Computed values

M06-SX predicts that Ag-site Au (4-fold site) in Ag<sub>6</sub>SiSO<sub>8</sub> (I4<sub>1</sub>/amd) (sublattice concentration 1/12) has a calculated largest gap near E<sub>F</sub> of 1.069 eV and a calculated occupied-unoccupied gap of 1.041 eV.

HSE06 hybrid DFT gives neutral La on the Na site (site 1 of 2) in KNa<sub>2</sub>LaCl<sub>6</sub> (R3) (supercell of 30 atoms) a calculated largest gap near E<sub>F</sub> of 5.453 eV and a calculated occupied-unoccupied gap of 0.865 eV.

HSE06 hybrid DFT gives O-site Se in KNaZnO<sub>2</sub> (C2/c) (5% Se doping) a calculated largest gap near E<sub>F</sub> of 3.196 eV and a calculated occupied-unoccupied gap of 3.196 eV.

HSE06 hybrid DFT gives a neutral O interstitial in SnSTe (C2) (supercell of 36 atoms) a calculated largest gap near E<sub>F</sub> of 1.838 eV and a calculated occupied-unoccupied gap of 1.838 eV.